First-principles data

Q: What does r2SCAN meta-GGA give for Mg2Pt8As in P4/mmm?
A: The formation energy from the elements is -0.6 eV atom⁻¹.